DFT results

| Formula | Space group | System | Theory | Mean Fermi velocity v<sub>F</sub> [×10⁵ m/s] |
|---|---|---|---|---|
| L12 Ir<sub>3</sub>Ta | Pm-3m, cubic | after r2SCAN structural relaxation | LAK | 8.17 |
| B2 YMg | Pm-3m | r2SCAN structure | HSE06 | 5.13 |